Computed values

crystal; symmetry; system; method; remark; maximum zone-center phonon frequency (no LO-TO splitting) [cm⁻¹]
Ti3Mo2Cu; P4/mmm, No. 123; -; PET-OMat-S (machine-learned potential); without LO-TO splitting; 282
Mo2GaC MAX phase; P63/mmc; +2% biaxial strain in the (0001) plane; r2SCAN; without LO-TO splitting; 581
Cs2LiBiCl6; Fm-3m, No. 225; -; WC; without LO-TO splitting; 273
RuCuAl; P4/nmm, No. 129; keeping the FeCuAl lattice; SevenNet-0 (machine-learned potential); without LO-TO splitting; 405